DFT results

* C16H11ITe (P1): r²SCAN+D3(BJ) volume per atom 12.0 Å³/atom